Simulation summary

When AgCrZrS4 (P2/m, no. 10) is calculated with DFT-r2SCAN, the Ag-projected mean phonon frequency is 64 cm⁻¹, the Cr-projected mean phonon frequency is 209 cm⁻¹, the Zr-projected mean phonon frequency is 148 cm⁻¹ and the S-projected mean phonon frequency is 247 cm⁻¹.
We ran DFT-r2SCAN on BaSi2TeO8 (C2/m) (remark: has imaginary modes) and found that its most negative phonon frequency is -38 cm⁻¹, its largest phonon frequency in the Brillouin zone is 1133 cm⁻¹ and its highest longitudinal-optic mode frequency at the Brillouin zone centre is 1133 cm⁻¹.
We ran DFT-r2SCAN on Gd2SiO4Te (Pbcm) (at 600 K) and found that its median mean free path (MFP) of heat-conducting phonons is 5.4 nm, its median v_g of heat-carrying phonons is 1.9 km s⁻¹ and its median heat-carrier lifetime is 3.3 ps.
When B2 IrAl (Pm-3m) is calculated with DFT-r2SCAN, the density of states at the Fermi level with spin-orbit coupling is 0.18 per eV per atom and the E_coh with spin-orbit coupling is 6.00 eV per atom.
We ran HSE06+SOC on electrons in spinel Y2MgS4 and found that its S (900 K, doping 1e+18 cm⁻³) is -535 μV/K, its S (900 K, doping 1e+19 cm⁻³) is -339 μV/K and its S (900 K, doping 1e+20 cm⁻³) is -162 μV/K.
We ran HSE06+SOC on holes in MgCdO2 (Cm, no. 8) and found that its maximum PF/τ at room temperature is 16 ×10¹⁰ W/(m K² s), its maximum PF/τ at 600 K is 23 ×10¹⁰ W/(m K² s) and its maximum PF/τ at 900 K is 30 ×10¹⁰ W/(m K² s).
We ran r²SCAN+SOC on InAsS3 (Cmc21) (remark: The undoped crystal's own electrons and holes change the coefficient by 10 μV/K or more up to 10¹⁸ per cm³ at 900 K, and the second set's often at heavier doping and lower temperature too. Those values hang on the gap, and on giving electrons and holes the same relaxation time. r2SCAN usually makes a gap too narrow. HSE06 gives these bands a gap of 1.48 eV) and found that its Seebeck coefficient S of the undoped material at 600 K is -288 μV/K and its Seebeck coefficient S of the undoped material at 900 K is -206 μV/K.
We ran DFT-r2SCAN on Nb2Pd3Se8 (Pbam, no. 55) and found that its ω_LO,max is 290 cm⁻¹.